Within r²SCAN+rVV10, the band of the bend of OH bonded to Si (mixed with the Si-O stretch of OH bonded to Si; motion of the slab's own bonds; the higher in wavenumber of 2 such; one mode per cell) at the reacting site before the step O-SiMe3* + [AlMe2(OiPr)]2 → O-Al2Me3(OiPr)2* + SiMe4 (earlier: SiMe3(NMe2) binds at O-H and loses NMe2 as HNMe2) on SiO2(101) (α-cristobalite, 4.9 single silanols/nm²) (lateral cell size 1.6 nm²) is found to have a share of the assigned vibration in the band of 44 %.
Within HSE06 on r²SCAN geometries, an O atom (bonded to 4 In; 3.06 Å from the defect) at an O vacancy holding one H (charge -1; as H on metal; the missing O was bonded to 2 In and 2 Zn; nearest metals In at 1.7 Å, In at 2.0 Å, Zn at 2.3 Å, Zn at 2.9 Å and Ga at 3.6 Å) in a-InGaZnO (In:Ga:Zn = 5:1:3) (remark: such values missed their lab check; a learned potential made the glass; it may ionize in a larger cell; metals trap two of the electrons, and in HSE06 such forms are almost never as stable as charge +1) is found to have a C_Q (e²qQ/h) of ¹⁷O of -2.53 MHz.